Calculated properties

Calculations on the etch step (*Si)GeBr3 + HF(g) → *SiH + GeBr3F(g) (HF breaking the last Ge-Si back bond) on Si(111) covered by 1 ML H (one per top Si atom) (cell area 1.15 nm²) with RPBE//r2SCAN+rVV10 (remark: not checked against measurements) yield an adsorption energy before reaction (negative if bound) of -0.05 eV, a reaction energy (from the separated reactants to the separated products) of -0.34 eV, a reaction energy (from the separated reactants to the adsorbed products, before desorption) of -0.16 eV and a desorption energy of the gaseous product of -0.18 eV.

With HSE06-D3(BJ)//r2SCAN+rVV10, we obtain for the reaction O-MoCl4* + GeH4 → O-MoHCl3* + GeH3Cl (ligand swap with a co-reactant; following O-H* + MoCl5 → O-MoCl4* + HCl; the grafted Mo is bonded to one O of the surface) on low-cristobalite SiO₂(101) with 4.9 single silanol groups per square nanometre (surface supercell of 1.63 nm²) (remark: not checked against measurements) an adsorption energy before reaction (negative if bound) of -0.19 eV, a reaction energy (from the separated reactants to the separated products) of 0.24 eV, a reaction energy (from the separated reactants to the adsorbed products, before desorption) of -0.37 eV and a desorption energy of the gaseous product of 0.61 eV.

With HSE06-D3(BJ)//r2SCAN+rVV10 with a ωB97M-V cluster correction, we obtain for the reaction AsH3(g) → AsH2* + H* (dissociative adsorption) at two bonded surface atoms (bare Ge and bare Ge) on H-terminated Ge(110) except at the reaction site (surface supercell of 1.36 nm²) (remark: not checked against measurements) an adsorption energy before reaction (negative if bound) of -0.75 eV and a reaction energy (from the separated reactants to the product) of -1.93 eV.

Calculations on the reaction SiH4(g) + Cl* → SiH3* + HCl(g) (exchange with a surface group; the two bonds swap partners) at a surface Ge atom next to Si on Si(001)-(2×1)-Cl surface (surface supercell of 2.36 nm²) with r2SCAN+rVV10 (remark: not checked against measurements) yield an adsorption energy before reaction (negative if bound) of -0.13 eV.

With r2SCAN+rVV10, we obtain for the etch step *PH + HI(g) → I (on 1 P) + *PH-H (HI splitting its H-I bond) on InP(100)-(2×2), ending in P dimers with one H each (cell area 1.39 nm²) (remark: not checked against measurements) an adsorption energy before reaction (negative if bound) of -0.35 eV and a reaction energy (from the separated reactants to the product) of 0.54 eV.